DFT results

GaEt3 adsorbed on bare Si0.5Ge0.5(100), with buckled dimers (p(2×2)) (coverage 0.82 per nm², intact) was studied in rev-vdW-DF2//r2SCAN+rVV10 (remark: the same calculation in r2SCAN+rVV10 missed its lab check; one random arrangement of the alloy; at best metastable, as a reacted form is lower in r2SCAN+rVV10), where its adsorption energy (negative if bound) equals -1.05 eV. SiHMe3 adsorbed on Si(110), with one H on each top Si atom (molecularly adsorbed at 0.80 per nm²) was studied in RPBE-D3//r2SCAN+rVV10 (remark: not checked against measurements), where its adsorption energy (negative if bound) equals -0.29 eV. iPrOH adsorbed on β-Si3N4(0001) with 6.0 F and 6.0 NH per nm² (molecularly adsorbed at 0.67 per nm²) was studied in RPBE-D3//r2SCAN+rVV10 (remark: not checked against measurements), where its adsorption energy (negative if bound) equals -0.54 eV. MoBr3(ads) on Mo(111) was studied in RPBE//rev-vdW-DF2 (remark: the same calculation in rev-vdW-DF2 missed its lab check; some starts fell apart, so it may be short-lived), where its adsorption energy (negative if bound) equals -5.61 eV and its formation energy (against Mo(s), HBr(g) and H2(g)) equals -5.26 eV. Within r2SCAN+rVV10//rev-vdW-DF2, CH3C(O)CHO(ads) on Cu(111) (remark: the same calculation in rev-vdW-DF2 missed its lab check) is found to have an adsorption energy (negative if bound) of -1.67 eV and a formation energy (against CH4(g), H2O(g) and H2(g)) of 3.93 eV. CO2 adsorbed on bare TiN(100) (coverage 0.86 per nm², intact) was studied in rev-vdW-DF2 (remark: the same calculation in r2SCAN+rVV10 missed its lab check), where its adsorption energy (negative if bound) equals -0.88 eV. H2O adsorbed on fluorinated bixbyite Y2O3(111), with 9.3 F per nm² (coverage 0.52 per nm², intact) was studied in rev-vdW-DF2//r2SCAN+rVV10 (remark: not checked against measurements; one of several forms of this termination), where its adsorption energy (negative if bound) equals -0.77 eV. Within ωB97M-V//r2SCAN+rVV10, H2S/Ge(100)-(2×1)-H (one H bonded to each dimer atom) (molecularly adsorbed at 0.78 per nm²) (remark: not checked against measurements) is found to have an adsorption energy (negative if bound) of -0.27 eV. the Si(CH3)3(OC(CH3)(CHC(CH3)(O)))/Ru(0001) adsorption system was studied in rev-vdW-DF2 (remark: this method missed its lab check), where its adsorption energy (negative if bound) equals -2.55 eV and its formation energy (against CH4(g), H2O(g), SiH4(g) and H2(g)) equals 3.16 eV. acetylacetone (enol) adsorbed on α-cristobalite SiO2(101) with 4.9 F per nm² (molecularly adsorbed at 0.61 per nm²) was studied in CCSD(T)-corrected RPA+rSE//r2SCAN+rVV10 (remark: not checked against measurements), where its adsorption energy (negative if bound) equals -0.49 eV. single O atom adsorbed on an a-Al2O3 slab bearing 7.2 OH per square nanometre (0.90/nm² coverage) was studied in r2SCAN+rVV10 (remark: not checked against measurements; one small patch, and a learned potential made the glass; the surface is metastable, as it has a lower form; at best metastable, as a reacted form is lower in r2SCAN+rVV10; a bond of the surface opens), where its adsorption energy (negative if bound) equals -1.85 eV and its adsorption energy (against half a free O2 molecule) equals 0.98 eV. Within rev-vdW-DF2//r2SCAN+rVV10, AlMeCl2 adsorbed on hydroxylated monoclinic HfO2(-111), with 2.3 terminal OH and 2.3 bridging OH per nm² (coverage 0.76 per nm², intact) (remark: not checked against measurements; counts from the monomer, though the vapour can be largely dimers; a bond of the surface opens) is found to have an adsorption energy (negative if bound) of -2.74 eV. SiH2Cl2 on the bare In2O3(111) surface, bixbyite structure (molecularly adsorbed at 0.56 per nm²) was studied in HSE06-D3//r2SCAN+rVV10 (remark: not checked against measurements; at best metastable, as a reacted form is lower in r2SCAN+rVV10), where its adsorption energy (negative if bound) equals -1.17 eV. aniline adsorbed on a free monolayer of MoS2, with one top S in 16 missing (molecularly adsorbed at 0.72 per nm²) was studied in r2SCAN+rVV10 (remark: not checked against measurements), where its adsorption energy (negative if bound) equals -0.64 eV. O3 adsorbate on the clean (0001) surface of cobalt (molecularly adsorbed at 1.19 per nm²) was studied in r2SCAN+rVV10 (remark: this method missed its lab check; at best metastable, as a reacted form is lower in r2SCAN+rVV10), where its adsorption energy (negative if bound) equals -3.15 eV. Within ωB97M-V//r2SCAN+rVV10, EtOH adsorbed on bare GaAs(110) (molecularly adsorbed at 0.74 per nm²) (remark: the same calculation in r2SCAN+rVV10 missed its lab check) is found to have an adsorption energy (negative if bound) of -1.11 eV. Within optB88-vdW//rev-vdW-DF2, Rh(acac)3(ads) on Rh(111) at a precoverage of 5.1 H nm⁻² (1.57 nm² cell, acac: acetylacetonate) (remark: the same calculation in rev-vdW-DF2 missed its lab check on clean surfaces) is found to have an adsorption energy (negative if bound) of -2.42 eV and a change in adsorption energy from the clean surface (positive if weaker) of 0.10 eV. Within rev-vdW-DF2, AsH3 adsorbed on bare NiSi(010), in the setting Pnma, whose b is the shortest axis (coverage 0.89 per nm², intact) (remark: not checked against measurements; may include a relaxation of the slab itself; the thin slab distorts; the surface is metastable, as it has a lower form; at best metastable, as a reacted form is lower in r2SCAN+rVV10) is found to have an adsorption energy (negative if bound) of -0.81 eV. Within RPA+rSE@PBEsol//r2SCAN+rVV10, H2O adsorbed on hydroxylated m-ZrO2(-111), 4.5 bridging OH nm⁻² (molecularly adsorbed at 0.75 per nm²) (remark: not checked against measurements; a bond of the surface opens) is found to have an adsorption energy (negative if bound) of -1.07 eV. Within rev-vdW-DF2, Si-terminated hexagonal MoSi2(10-11) with adsorbed MoOCl3 (remark: this method missed its lab check; some starts fell apart, so it may be short-lived) is found to have an adsorption energy (negative if bound) of -3.15 eV and a formation energy (against Mo(s), HCl(g), H2O(g) and H2(g)) of -3.57 eV. atomic I adsorbed on Si-terminated CoSi2(111) precovered with 6.3 I per nm² (in-plane cell area 1.12 nm²) was studied in optB88-vdW//rev-vdW-DF2 (remark: the same calculation in rev-vdW-DF2 missed its lab check on clean surfaces), where its adsorption energy (negative if bound) equals -1.77 eV and its change in adsorption energy from the clean surface (positive if weaker) equals 0.69 eV. Within ωB97M-V//r2SCAN+rVV10, acetylacetone (enol) adsorbed on fluorinated anatase TiO2(101), with 5.2 terminal F and 5.2 bridging F per nm² (molecularly adsorbed at 0.86 per nm²) (remark: not checked against measurements; a bond of the surface opens) is found to have an adsorption energy (negative if bound) of -0.76 eV. Within rev-vdW-DF2, ZrCp(NMe2)3 adsorbed on bare RuAl(110) (coverage 1.00 per nm², intact) (remark: the same calculation in r2SCAN+rVV10 missed its lab check) is found to have an adsorption energy (negative if bound) of -2.60 eV. Al(CH3)3 adsorbed on the bare Ni(100) surface (molecularly adsorbed at 1.04 per nm²) was studied in rev-vdW-DF2 (remark: the same calculation in r2SCAN+rVV10 missed its lab check; counts from the monomer, though the vapour can be largely dimers; at best metastable, as a reacted form is lower in r2SCAN+rVV10), where its adsorption energy (negative if bound) equals -1.75 eV.